compound; system; theory; mean As-host bond distance (As in the 6th atomic layer) [Å]; mean length of the As atom's bonds to the host (in the ninth atomic layer) [Å]; mean length of the As atom's bonds to the host (in the top atomic layer, without that site's H) [Å]
Si(001)-(2×1):H at an in-plane strain of −3.0%; neutral As atom on Si's site, 2.22 nm² surface cell; r²SCAN+rVV10; 2.39; 2.39; 2.40